Calculated properties

Iridium-193 Mössbauer spectra of IrNb2Ta [P42/mmc] was studied in r2SCAN, where its Ir isomer shift relative to Ir metal equals 1.56 mm/s.
Iridium-193 Mössbauer spectra of Ir3RhCa2 [R-3m] was studied in r2SCAN, where its Ir isomer shift relative to Ir metal equals 1.50 mm/s.